Calculated properties

ωB97X-D3(BJ) gives the gas-phase formation of Sn(CH<sub>3</sub>)(OH)<sub>3</sub> and CH<sub>4</sub> from Sn(CH<sub>3</sub>)<sub>2</sub>(OH)<sub>2</sub> and H<sub>2</sub>O by protonolysis a Sn–C bond distance (reacting bond, first reactant) of 2.11 Å, a Mayer bond order of the reacting Sn-C bond in the first reactant of 1.05, a Hirshfeld atomic charge on tin in reactant 1 of 0.66 e, a length of the hydrogen–oxygen bond that reacts in the second reactant of 0.96 Å and a Mayer bond order of the reacting H-O bond in the second reactant of 1.00. HSE gives Sc on Ce's site in ceria (CeO2) (Fm-3m) (net spin 2 μB at charge +1 and 1 μB at charge 0) (remark: the same atoms are lower as another defect; such energies were too low in their lab check) a photon energy of vertical emission on electron capture at charge +1, if radiative of 1.48 eV and a vertical photoionization energy for hole emission from charge state +1 of 2.15 eV. HSE predicts that V<sub>Zr</sub> in zircon (O<sub>4</sub>SiZr) (charge -1, spin 1/2, about C1 symmetry, nucleus: Si with 4 O at 1.58 to 1.66 Å, 3.25 Å from the atom with the most spin) (remark: this charge is never the stable one; the state is in doubt) has a spin-up minus spin-down electron count in the atom's Voronoi cell of 0.000 electrons. r2SCAN+rVV10 predicts that the reaction Si-N + CH3OH → Si-OCH3 + H-N of one molecule with one Si-N bond in amorphous Si<sub>2</sub>N<sub>2</sub>O network (one site chosen for a low TS energy: bond length 1.72 Å, Si under attack bound to 1 O and 3 N, departing N bound to 3 Si at 87° and 122° from the bond) (remark: not checked against measurements; a learned potential made the glass) has an energy of the unreacted molecule adjacent to the bond vs. the isolated molecule and guest-free glass of -0.16 eV. r2SCAN+rVV10 gives an N atom (bonded to 2 C and Hf, and to Ga of the surface) of intact adsorbed HfCp(NMe2)3 on clean GaAs(110) surface (surface concentration Γ = 0.74 nm⁻²) a d<sub>min</sub>(N–C) of 1.47 Å, a largest bonded N–C distance of 1.48 Å, a N–Hf bond length of 2.30 Å, a nitrogen–gallium bond distance to the surface of 2.05 Å and a vertical distance above the highest heavy atom of the adsorbate-free surface of 1.7 Å. r2SCAN-D4//ωB97X-D3(BJ) predicts that the gas-phase dissociative ionization e⁻ + Zr(NH2)(NMe2)2 → Zr(NH2)(NMe2) + NMe2⁺ (rearranged) + 2 e⁻ (remark: not checked against measurements; a ground state's spin is unsure) has a thermodynamic threshold (T = 0 K) of 9.83 eV. DFT-LDA gives cation-codoped polar orthorhombic HfO<sub>2</sub> containing Si (6.25% of cation sites) and Sn (6.25% of cation sites) (σ = 0, Hf<sub>28</sub>Si<sub>2</sub>Sn<sub>2</sub>O<sub>64</sub> SQS (one configuration), monodomain, direction 1 = longest axis, direction 3 = +P defined from the fluorite structure) (remark: not checked against measurements; the polar phase is strongly distorted) a stiffness coefficient C11 of 272 GPa, a stiffness coefficient C22 of 408 GPa, a stiffness coefficient C33 of 383 GPa, a stiffness coefficient C23 of 152 GPa, a stiffness coefficient C13 of 84 GPa and a stiffness coefficient C12 of 142 GPa. a mean-field microkinetic model on r2SCAN+rVV10//rev-vdW-DF2 (worse than guessing on published processes) gives Ir-on-Ir(211) thermal ALD with an Ir(EtCp)(1,5-cyclooctadiene) half-cycle followed by the H<sub>2</sub> half-cycle (doses: 10 Pa for 2 s then 100 Pa for 10 s, with 5 s purges, cod: 1,5-cyclooctadiene) (remark: this model missed its lab check; every site acts as a step edge in the model; the precursor already loosens a ligand as it lands; the model has no sink for the precursor's carbon, so any that stays limits growth; no sign that the precursor is stable) an upper temperature limit of the ALD window (scanned from 50 to 400 °C) of 400 °C. r2SCAN + T-matrix and Boltzmann transport predicts that Pb<sub>Zn</sub> in GaInO<sub>4</sub>Zn (R3m) (orientationally averaged, ordered configuration, 1×10²⁰ cm⁻³ defects in the +2 charge state, without scattering by free carriers) (remark: this method missed its lab check on dopants that give free carriers; the real, disordered material conducts heat much less well) has a κ<sub>lat</sub> at 300 K with the defects modeled as pure mass disorder of 17.8 W/mK. r2SCAN+rVV10 predicts that the band of the Si-O stretch of OH bonded to Si (mixed with the motion of the slab's own bonds; one mode per cell) at the reacting site before the step La-O-H* + Hf(NMe2)4 → La-O-Hf(NMe2)3* + HNMe2 (earlier: LaCp3 binds at O-H and loses Cp as CpH, then H2O replaces the grafted group's Cp with OH, releasing CpH (twice)) on hydroxylated α-cristobalite SiO<sub>2</sub>(101) (single silanols, 4.9 OH/nm²) (slab model with a cell area of 1.6 nm²) (remark: such values missed their lab check in r2SCAN+rVV10; other bonds also changed, which the equation doesn't show) has a vibrational frequency in the harmonic approximation of 975 cm^-1 and a harmonic vibrational frequency upon H-to-D isotopic substitution of 955 cm^-1. r2SCAN with a full core hole predicts that an O atom (neighbours Ga at 1.86 Å (which has 4 O), Ga at 1.87 Å (4 O), Ga at 1.89 Å (5 O)) in amorphous Ga-Zn-O with Ga:Zn = 2:1 (undefected host, quenched structure no. 5, broadening width 1 eV, energies corrected to reproduce the experimental peak in ZnO) (remark: not checked against measurements; a learned potential made the glass) has an O K-edge absorption cross section at the 1st of 2 peaks of 1.09 Mb and an O K-edge XAS intensity at the top of peak 2 of 2 (as a cross section) of 1.07 Mb. r2SCAN molecular dynamics predicts that the recoil ejection of HfCl from the surface of hydroxylated monoclinic HfO2(001), with 7.6 bridging OH per nm², then modified (OH replaced by Cl: 1.9 per nm²) (single trajectory, 20.37 eV kick to the whole HfCl group along the outward normal (5 Hf-O surface bonds, Hf 2.25 Å below the topmost atom), 1.06 nm² cell at 0 K, fragment taken as the kicked atoms with the ligands they carried, less any lost on the way) (remark: may be off, as the trajectory didn't conserve energy well) has a restoring force on the departing fragment at 13.3 fs of 6.45 eV/Å, a restoring force on the departing fragment at 25.3 fs of 6.74 eV/Å, a restoring force on the departing fragment at 40.3 fs of 6.39 eV/Å, a restoring force on the departing fragment at 56.8 fs of 4.11 eV/Å, a restoring force on the departing fragment at 74.8 fs of 3.61 eV/Å and a restoring force on the departing fragment at 95.8 fs of 1.41 eV/Å. r²SCAN predicts that an O atom (bonded to 4 In; 3.15 Å from the defect) at interstitial H (charge -1; as H on metal; nearest metals Zn at 1.8 Å, In at 1.9 Å, Zn at 2.3 Å, Zn at 2.9 Å and In at 3.5 Å) in amorphous In-Zn-O with In:Zn = 2:1 (remark: such values missed their lab check; a learned potential made the glass; usually not the lowest form at this charge) has an oxygen-17 quadrupolar coupling C_Q of 2.12 MHz and a quadrupolar asymmetry parameter η<sub>Q</sub> of 0.01. optB88-vdW on rev-vdW-DF2 geometries predicts that an ordered monolayer of the thiol C8H18S (R-SH → RS* + ½ H2, R = octyl) on pristine TiN(100) (remark: this kind of calculation missed its lab check) has a coverage Γ of lowest E per molecule (tested at 3.2, 3.74 and 4.48) of 3.20 molecules/nm². optB88-vdW//rev-vdW-DF2 predicts that the reaction NH3* + F* → NH2* + HF* on Mo(321) precovered with 10.8 F per nm² (1.11 nm² cell) (remark: the same calculation in rev-vdW-DF2 missed its lab check on clean surfaces' barriers; it binds differently on the clean surface) has a ΔE<sub>TS</sub> relative to the clean surface (gas-phase reference for both) of 1.36 eV. r²SCAN predicts that Mn<sub>Ni</sub> in Al<sub>3</sub>Ni<sub>2</sub> (P-3m1) (chemical-potential range limited by precipitation of the pure elements or by vacancies forming spontaneously, without other compounds as competing phases) (remark: not checked against measurements) has a heat of solution of bulk manganese at the Ni-rich limit of 1.73 eV and a heat of solution of bulk manganese at the Al-rich limit of 0.14 eV. r²SCAN gives a Zn atom (bonded to 5 O; 2.51 Å from the defect) at interstitial H (charge +1; as a hydroxyl; nearest metals Zn at 2.5 Å, Zn at 2.5 Å, In at 2.7 Å, In at 2.7 Å and In at 2.8 Å) in amorphous In-Zn oxide (In:Zn = 5:1) (remark: not checked against measurements; a learned potential made the glass; without the cell's charged background, about 0.2 eV higher per unit of positive charge; with the core hole its sign may differ) a Zn 1s binding energy shift in the initial-state approximation, relative to the Zn mean in the pristine film of -0.06 eV and a Zn 1s binding energy shift in the initial-state approximation, relative to the same atom without the defect of -0.13 eV. r2SCAN-D4//ωB97X-D3(BJ) predicts that the gas-phase protolysis Cu(acac)2 + H2O2 → Cu(acac)(OOH) + Hacac (Hacac: acetylacetone (enol), acac: acetylacetonate) (remark: the same calculation in ωB97M-V missed its lab check on transition metals' reaction enthalpies) has a Δ<sub>r</sub>H(298 K) of 68.6 kJ/mol. HSE gives interstitial C near the interface of nitrided SiO2 on 4H-SiC(11-20) (7.3 Å into the 4H-SiC from interface 2, bonded to 1 C + 2 Si at charge +2, bonded to 1 C + 3 Si at charge -2) (remark: one site in one model; this method missed its lab check) a +2/+1 trap level above the valence band edge of 4H-SiC of 0.88 eV, a +2/+1 transition level below the CBM of 4H-SiC of 2.26 eV, a (+2/+1) charge transition level above the a-SiO<sub>2</sub> VBM of 3.47 eV, a (+2/+1) charge transition level below the CBM of amorphous SiO<sub>2</sub> of 4.00 eV, a +1/0 trap level above the valence band edge of 4H-SiC of 1.53 eV and a +1/0 transition level below the CBM of 4H-SiC of 1.61 eV. r2SCAN+rVV10 predicts that one NH3 molecule in amorphous SiOₓ with x = 1.5 (modelled as Si44O66) (at one cell's bottleneck, in a ring of 7 Si and 5 O atoms, centred 1.57 Å from the nearest atom of the undisturbed glass, closest contact H to O 1.80 Å) (remark: not checked against measurements; the glass is a bond-switching model; for the intact gas, which may also react with the glass; a lower path may be missing) has a permeation barrier (highest point on the lowest-barrier path through the glass, relative to the free gas) of 0.84 eV, a diffusion activation energy E<sub>D</sub> (maximum along the most favourable pathway through the glass, measured from the most stable site) of 1.52 eV and a ZPE correction to the permeation barrier of 0.18 eV. r2SCAN+rVV10 predicts that flat-constrained layered hexagonal AlN with 4.17% As substitution on the anion sublattice (Al<sub>48</sub>N<sub>46</sub>As<sub>2</sub> periodic cell, no epitaxial constraint, relaxed lattice) has a mean net Bader charge of Al of 2.52 e, a mean net Bader charge of N of -2.52 e and a mean net Bader charge of As of -2.35 e. PBEsol ΔSCF on r2SCAN+rVV10 geometries gives an Al atom (in C4H10Al; bonded to 2 C, and to 2 F of the surface) of reacted AlEt3 (split into C4H10AlF (with F from the slab, on F) and C2H5 (on Si)) on F-terminated Si(100)-(2×1) (one F per dimer atom) (surface concentration Γ = 0.85 nm⁻²) (remark: not checked against measurements; other products may be lower) a shift in Al 2p3/2 binding energy from that of Al bonded to 3 C in triethylaluminium vapour of 0.43 eV. HSE predicts that Hf on Al's site next to a vacancy of Al in wurtzite AlN (P63mc) (charge +1, spin 3/2, about Cs symmetry, nucleus: N with 3 Al at 1.87 to 1.89 Å, with the most spin, mean of 2 alike) (remark: the ground state is unsure) has a site-projected net spin of p character (PAW sphere) of 0.521 electrons. HSE predicts that B on N's site next to a vacancy of N in h-BN (P63/mmc) (at the measured lattice, charge 0, spin 1/2, about Cs symmetry, nucleus: B with 2 N at 1.43 to 1.46 Å, 3.56 Å from the atom with the most spin) has an e²qQ/h for ¹¹B of 3.61 MHz, an electric field gradient asymmetry parameter of 0.33, a spin-up minus spin-down electron count in the atom's Voronoi cell of 0.019 electrons, an integrated s spin density inside the atomic PAW sphere of -0.001 electrons and a site-projected net spin of p character (PAW sphere) of 0.005 electrons. HSE06 ΔSCF on r2SCAN+rVV10 geometries predicts that a C atom (in C9H17N2Zr; bonded to H, 2 C and Zr; one of 5 alike) of the adsorbed product of the step O-H* + ZrCp(NMe2)3 → O-Zr(C5H5)(NMe2)2* + HNMe2 on surface-hydroxylated bixbyite-structured In<sub>2</sub>O<sub>3</sub>(111) bearing 3.4 bridge-bonded OH per nm² (surface concentration Γ = 0.56 nm⁻²) (remark: not checked against measurements; the product may have lower forms) has a C 1s BE shift referenced to C bonded to H, 2 C and Zr in gas-phase ZrCp(NMe2)3 of -0.32 eV. r2SCAN+rVV10 predicts that the etch step (*N)2(*NH)SiCl + HF(g) → (*N)(*NH)SiClF + *NH (HF breaking the Si-N back bond (to *N)) on (0001) surface of β-Si<sub>3</sub>N<sub>4</sub> terminated by NH<sub>2</sub> (6.0 nm⁻²) and NH (6.0 nm⁻²) (lateral cell size: 1.50 nm²) (remark: not checked against measurements) has an E<sub>ads</sub> = E(surface + reactant) − E(surface) − E(reactant) of -0.82 eV, an energy change on forming the product from the separated reactants of 0.10 eV and a reaction energy at the most favourable site found (product relative to separated reactants) of -0.23 eV. LC-ωPBE-D3(BJ)/SMD//B3LYP-D4 gives aqueous etching of the Si-Si bond of an edge SiH(OH)-Si on a ten-atom silicon cage capped with H (a cluster model of a (100) silicon face) by neutral HF with H<sub>3</sub>O⁺ (3 extra explicit H2O, [preassociated etchant] = 1 M, associative mechanism) (remark: this method missed its lab check; the change with temperature is unreliable) a per-bond log10 TST rate (rate in s⁻¹) for 1 M preassociated etchant at T = 80 °C of -6.5. r2SCAN+rVV10//rev-vdW-DF2 gives the overall deposition reaction MoF<sub>5</sub>(g) + 5/3 NH<sub>3</sub>(g) → MoN(s) + 1/3 N<sub>2</sub>(g) + 5 HF(g) (remark: this method missed its lab check, putting depositions too far uphill) a ΔE<sub>rxn</sub> (electronic) of 1.33 eV, a Gibbs free energy of reaction at 200 °C and 1 bar partial pressure of each gas of -0.29 eV, a Gibbs free energy of reaction at 300 °C and 1 bar partial pressure of each gas of -0.59 eV and a Gibbs free energy of reaction at 400 °C and 1 bar partial pressure of each gas of -0.89 eV. PBE0-D3(BJ)/SMD//B3LYP-D4 predicts that Si–Si scission by aqueous N(CH<sub>3</sub>)<sub>4</sub>⁺/OH⁻ in SiH(OH)<sub>2</sub>-SiH<sub>3</sub> (Si cluster model) (3 extra explicit H2O, [preassociated etchant] = 1 M, associative mechanism) (remark: this method missed its lab check; rough, as its top isn't a saddle) has a free energy of activation ΔG<sub>act</sub> (25 °C, max. rise from reactants or any prior minimum) of 54.0 kJ/mol and a per-bond log10 TST rate (rate in s⁻¹) for 1 M preassociated etchant at T = 25 °C of 3.3. RPBE//rev-vdW-DF2 gives breakdown of RuCl(CO) already adsorbed on Al/Ru-terminated RuAl(110) into RuCl* and CO* (remark: this method puts whole depositions too far uphill) a ΔE<sub>r</sub> (each adsorbed species calculated separately) of -0.58 eV. RPBE//rev-vdW-DF2 gives the H<sub>2</sub>O adsorbate on the Hf/N-terminated HfN(100) facet (remark: the same calculation in rev-vdW-DF2 missed its lab check on binding energies) an adsorption free energy in the harmonic approximation at 200 °C and 10 Pa of 0.70 eV, an adsorption free energy in the harmonic approximation at 300 °C and 10 Pa of 0.91 eV and an adsorption free energy in the harmonic approximation at 400 °C and 10 Pa of 1.12 eV. rev-vdW-DF2 gives the band of the rock of CH3 bonded to N (the 2nd highest in wavenumber of 3 such; 3 modes per cell) at the reacting site after the step O-H* + Hf(NMe2)4 → O-Hf(NMe2)3* + HNMe2 on Si<sub>0.5</sub>Ge<sub>0.5</sub>(100), with OH on each dimer's Si and H on its Ge, on alternate sides of the row (slab model with a cell area of 1.2 nm²) (remark: one random arrangement of the alloy; the product may have lower forms) an intensity-weighted harmonic frequency ΣI_iω_i/ΣI_i of 1113 cm^-1.